| Compound | Symmetry | System | Method | Remark | Substitution energy [eV] |
|---|---|---|---|---|---|
| Si3C | R-3m | sulfur replacing carbon (S_C), 1 out of 8 | r2SCAN | doubtful: the cell, or its vacuum, may be too small for this result | -0.55 |